- amorphous InGaO_x (In/Ga = 1/1), Ga atom (bonded to 5 O; 3.21 Å from the defect) at an O vacancy holding two H (charge +2; as one H on metal and a hydroxyl; the missing O was bonded to 1 In and 2 Ga; nearest metals In at 2.0 Å, Ga at 2.2 Å, Ga at 2.2 Å, Ga at 3.2 Å and In at 3.3 Å): r2SCAN meta-GGA (remark: such values missed their lab check; a learned potential made the glass; the structure isn't a minimum in HSE06) ⁷¹Ga quadrupolar coupling constant C_Q 15.6 MHz, asymmetry parameter of the nuclear quadrupole interaction 0.57
- surface reaction Hacac(ads) → acac(ads) + H(ads) on Ru(0001), Hacac: acetylacetone (enol), acac: acetylacetonate: rev-vdW-DF2 oxygen-hydrogen distance in the activated complex (bond being broken) 1.34 Å, imaginary frequency of the transition state (magnitude, rigid slab) 1246 cm-1, net QTAIM charge on the adsorbate in the transition state -0.85 e, ZPE difference between transition state and initial state -0.18 eV
- Ruddlesden-Popper Ca3Ti2O7, (001) film at +2% biaxial strain, space group Cmc21, the ideal Ruddlesden-Popper cell's axes a ≤ b: r2SCAN+rVV10 (remark: not checked against measurements; the cell is polar, so this may be a frozen ferroelectric's response) ionic polarization calculated from formal charges 21.2 μC/cm²
- AlMe2Cl adsorbed on fluorinated monoclinic HfO2(-111), with 18.3 F per nm², adsorbed as the whole molecule, 0.76 per square nanometre: RPBE-D3//r2SCAN+rVV10 (remark: not checked against measurements; the surface is metastable, as it has a lower form; a bond of the surface opens) binding energy relative to ½ (Me2AlCl)2 in the gas phase (negative = more stable than the free molecule) -0.34 eV